crystal; space group; case; method; remark; ΔE_sub [eV]
IrO2; P42/mnm; Sb substituting for Ir, 1 in 8; PBEsol; doubtful; -1.34
cubic SrSi2; -; barium replacing strontium, 1 in 16; PBEsol; -; 0.02
HfTi4N5; R-3m; Zr substituting for Hf, 1 in 4; PBEsol; -; 0.00
Ba2HF3; R3m, no. 160; selenium replacing fluorine (site 3 of 3), 1 in 12; vdW-DF2; doubtful: it includes the strain energy of another functional's geometry; 7.12
Pt2SSe3; P3m1, no. 156; chlorine replacing sulfur, 1 in 4; r2SCAN+rVV10; doubtful: it includes the strain energy of another functional's geometry; 0.31
AlIn2As3; P3m1, no. 156; selenium replacing arsenic (site 5 of 6), 1 in 24; PBE; doubtful: it includes the strain energy of another functional's geometry; -0.28
PtSe2; -; antimony replacing platinum in a sheet, 1 in 12; PBEsol; -; 0.94
ZrTiCu2; Cm; Co substituting for Cu (site 1 of 3), 1 in 12; PBEsol; -; -0.53